Crystal  Symmetry  System  Functional  Remark  Result
KF  -  (110) film, about 11 Å thick  DFT-PBE  -  ionization potential (IP) 5.58 eV
IrTe2  P-3m1  -  PBE+D3(BJ)  -  density of electronic states g(E) within roughly 0.2 eV on either side of the Fermi level 0.569 states/eV per atom; average v_F 6.056 10⁵ m/s
Th2S3-type titanium sesquioxide  -  (001) surface, 12.3 Å film  AM05  doubtful: it includes the strain energy of another functional's geometry  surface energy per unit area 2.04 J m-2
WTaSe3Te  P3m1  Sb at the W position, 1 in 4  DFT-r2SCAN  -  density of electronic states g(E) within roughly 0.4 eV on either side of the Fermi level 0.541 states/eV per atom
β-PbO  Pbcm  sheet, 1 layer  DFT (LDA)  -  electron band mass 0.38 m0
Ti2CN  R-3m  (10-10) surface, 3.5 Å film  r²SCAN+rVV10  -  work function Φ 3.22 eV
PtSnSe  P213  (001) surface, 12.7 Å film  DFT-HSE06  -  calculated E_g^dir 0.954 eV
WMoN2  P63/mmc  -  r²SCAN+rVV10  -  density of electronic states g(E) within roughly 0.4 eV on either side of the Fermi level 0.372 states/eV per atom